Computed values

compound	space group	system	functional	remark	result
ScHfZr2N	P2/m, #10	substitutional W on the Sc site, 1-in-6 replacement	r2SCAN+SOC	-	near-Fermi-level density of states (DOS, window half-width ≈ 0.4 eV) 0.769 states/eV per atom
Ta2AlC MAX phase	-	substitutional Be on the Al site, 12.5% Be doping	HISS	-	near-Fermi-level density of states (DOS, window half-width ≈ 0.4 eV) 0.237 states/eV per atom
Ag3GaAl2	Pmmn, #59	neutral vacant Ag site (site 1 of 2), 24 atoms/cell	r2SCAN	doubtful	near-Fermi-level density of states (DOS, window half-width ≈ 0.4 eV) 0.240 states/eV per atom
GeCu2O4	Fddd	Te substituting for Ge, 1 in 4	PBEsol	not the ground state	near-Fermi-level density of states (DOS, window half-width ≈ 0.4 eV) 0.302 states/eV per atom; near-E_F spin polarization -20.51 %; total magnetic moment per cell 3.905 μB; largest local spin magnetic moment μ_spin 0.555 μB
Hf6GaBi2	P-62m	-	OFR2	-	near-Fermi-level density of states (DOS, window half-width ≈ 0.4 eV) 0.392 states/eV per atom
VNi2Ga	Fm-3m, #225	-	r2SCAN	-	near-Fermi-level density of states (DOS, window half-width ≈ 0.4 eV) 0.871 states/eV per atom
Cu2O3	Cmmm, #65	substitutional Ni on the Cu site (site 2 of 3), 1-in-12 replacement	r2SCAN+rVV10	-	near-Fermi-level density of states (DOS, window half-width ≈ 0.4 eV) 0.403 states/eV per atom; near-E_F spin polarization -5.62 %; total magnetic moment per cell 7.903 μB; largest local spin magnetic moment μ_spin 0.692 μB
Sr3Ag9Zn2	Immm, #71	substitutional Ca on the Sr site (16-fold site), 16.7% Ca doping	HISS	-	near-Fermi-level density of states (DOS, window half-width ≈ 0.4 eV) 0.317 states/eV per atom
Sc2Rh5B2Ge	P4/mbm, #127	substitutional Zr on the Sc site, 1-in-8 replacement	optPBE-vdW	-	near-Fermi-level density of states (DOS, window half-width ≈ 0.4 eV) 0.285 states/eV per atom
Nb2W4C3N3	P3m1, #156	-	PBEsol	-	near-Fermi-level density of states (DOS, window half-width ≈ 0.4 eV) 0.275 states/eV per atom
Zr3IrRhAuZn3	P3	-	PBEsol	-	near-Fermi-level density of states (DOS, window half-width ≈ 0.4 eV) 0.600 states/eV per atom
Pt5Al	Cmmm, #65	-	HSE06	-	near-Fermi-level density of states (DOS, window half-width ≈ 0.4 eV) 0.548 states/eV per atom
Si4GeSn3	P3m1, #156	-	r2SCAN	-	near-Fermi-level density of states (DOS, window half-width ≈ 0.4 eV) 0.033 states/eV per atom
1T-HfTe2	P-3m1, #164	substitutional Mg on the Hf site, 25% Mg doping	optB88-vdW	-	near-Fermi-level density of states (DOS, window half-width ≈ 0.4 eV) 0.484 states/eV per atom
Ti2Bi	I4/mmm, #139	-	PBEsol	-	near-Fermi-level density of states (DOS, window half-width ≈ 0.4 eV) 1.243 states/eV per atom
Mg2MnIr5B2	P4/mbm, #127	substitutional Cu on the Ir site (4-fold site), 1-in-20 replacement	PBEsol	not the ground state	near-Fermi-level density of states (DOS, window half-width ≈ 0.4 eV) 0.380 states/eV per atom; near-E_F spin polarization 35.29 %; largest local spin magnetic moment μ_spin 3.001 μB
PtSTe	C2/m, #12	neutral S-on-Te antisite, 36 atoms/cell	rVV10	-	near-Fermi-level density of states (DOS, window half-width ≈ 0.4 eV) 0.309 states/eV per atom
W6As11Br	Cm, #8	-	r2SCAN	-	near-Fermi-level density of states (DOS, window half-width ≈ 0.4 eV) 0.450 states/eV per atom
Mg5MnPt6	Immm, #71	-	r2SCAN+rVV10	-	near-Fermi-level density of states (DOS, window half-width ≈ 0.4 eV) 0.228 states/eV per atom; near-E_F spin polarization -3.89 %; largest local spin magnetic moment μ_spin 4.205 μB
La4GePTe2	P2/m, #10	substitutional Br on the P site, 1-in-4 replacement	r2SCAN+SOC	-	near-Fermi-level density of states (DOS, window half-width ≈ 0.4 eV) 0.379 states/eV per atom
UPTe	I4/mmm, #139	neutral P-on-Te antisite, 30 atoms/cell	v2-sregTM	-	near-Fermi-level density of states (DOS, window half-width ≈ 0.4 eV) 1.110 states/eV per atom; near-E_F spin polarization 65.01 %; total magnetic moment per cell 17.15 μB; largest local spin magnetic moment μ_spin 1.802 μB
Hf2RuZn	P4/mmm, #123	neutral Zn-on-Ru antisite, 32 atoms/cell	r2SCAN+SOC	-	near-Fermi-level density of states (DOS, window half-width ≈ 0.4 eV) 0.376 states/eV per atom
L12-ordered Au3Cu	-	-	TM	-	near-Fermi-level density of states (DOS, window half-width ≈ 0.4 eV) 0.299 states/eV per atom
VWB4	Pmmm, #47	-	LDA	-	near-Fermi-level density of states (DOS, window half-width ≈ 0.4 eV) 0.481 states/eV per atom
Mn6GaGe	P-6m2	-	MS-PBEl	-	near-Fermi-level density of states (DOS, window half-width ≈ 0.4 eV) 0.935 states/eV per atom; near-E_F spin polarization 1.85 %; largest local spin magnetic moment μ_spin 1.860 μB
Sc5In2Al	I4/mmm, #139	neutral Sc interstitial, 32 atoms/cell	LDA	-	near-Fermi-level density of states (DOS, window half-width ≈ 0.4 eV) 1.155 states/eV per atom
K3ScTa2O9	P-3m1	-	HSE06	-	near-Fermi-level density of states (DOS, window half-width ≈ 0.4 eV) 0.437 states/eV per atom; VRH shear modulus G 87.77 GPa; isotropic Young's modulus in the Voigt–Reuss–Hill (VRH) scheme 220.4 GPa; elastic modulus C11 261.3 GPa; elastic modulus C12 85.33 GPa; elastic modulus C13 104.2 GPa
La2SeSTe4	-	neutral vacant Se site in a sheet, 32 atoms/cell	EV93	-	near-Fermi-level density of states (DOS, window half-width ≈ 0.4 eV) 0.246 states/eV per atom
HfCrCo	Amm2	-	HSE12s	doubtful: it relaxed to a cell whose proportions differ from the given one's by over 8%	near-Fermi-level density of states (DOS, window half-width ≈ 0.4 eV) 0.561 states/eV per atom
TaPd	P4/nmm, #129	substitutional Mn on the Pd site, 1-in-16 replacement	r2SCAN	-	near-Fermi-level density of states (DOS, window half-width ≈ 0.4 eV) 0.539 states/eV per atom
Hf3Zr3ZnBi2	P31m, #157	neutral Hf-on-Bi antisite, 27 atoms/cell	r2SCAN+SOC	-	near-Fermi-level density of states (DOS, window half-width ≈ 0.4 eV) 0.676 states/eV per atom
Ni2Cu3Al3	P-62m	In substituting for Al, 1 in 9	AM05	-	near-Fermi-level density of states (DOS, window half-width ≈ 0.4 eV) 0.297 states/eV per atom